| Formula | Space group | Functional | Strain at the best match to AlN(0001) that keeps its symmetry [%] | Smallest cell that fits AlN(0001) within 2% [Å²] | Strain at the best simple match to AlN(0001) that keeps its symmetry [%] | Strain at the best simple match to AlN(0001) [%] |
|---|---|---|---|---|---|---|
| Sc5Zr3N8 | R-3m | r2SCAN | 3.0 | 109 | 3.0 | 3.0 |